Computed values

[DFT-PBEsol] monoclinic ordered Ge1.5Si1.5N4 (Pm, #6), ε_biax = -2% in the (001) plane: strain energy per atom = 11.19 meV atom⁻¹, mean in-plane stress (negative in compression) = -7.916 GPa
[DFT (LDA)] 3C-CSi (F-43m, #216), [001]–[110] shear strain: +1.5%: strain energy per atom = 1.790 meV atom⁻¹, stress in shear = 3.781 GPa